HSE06 ΔSCF on r2SCAN+rVV10 geometries predicts that a surface Al atom (bonded to 2 F and 2 O, and to Cl of the adsorbate; 0.1 Å below the adsorbate-free surface's top heavy atom) beside intact adsorbed BCl3 on amorphous Al2O3 with 7.2 F per nm² (coverage 0.90 per nm²) (remark: its lab check passed, but had no case like this; one small patch, and a learned potential made the glass; the surface is metastable, as it has a lower form; partly dissociated, with a bond stretched by over 18%; at best metastable, as a reacted form is lower; a bond of the surface opens) has an EB(Al 2p3/2) − EB(substrate Al 2p3/2) of 0.15 eV.